{"compound": "3C-SiC", "system": "pair made of a C antisite on the Si site and a C antisite on the Si site (C_Si–C_Si), 3C polytype, charge state +2, point group Cs", "method": "HSE06 at r²SCAN's lattice", "remark": "the structure may be metastable in r2SCAN", "minimum C-C bond distance at the defect site [angstrom]": 1.468, "mean distance from C to 3 C neighbours (for the defect's C with the longer distance to its nearest C) [Å]": 1.519}
{"compound": "beta-Ga2O3", "space_group": "C2/m", "system": "pair made of a C-for-O substitution and a C-for-O substitution (C_O–C_O), Q = +1, O site with 3 nearest neighbours, 1̄ point symmetry", "method": "HSE06 at r²SCAN's lattice", "carbon–carbon bond distance in the defect centre [angstrom]": 1.298}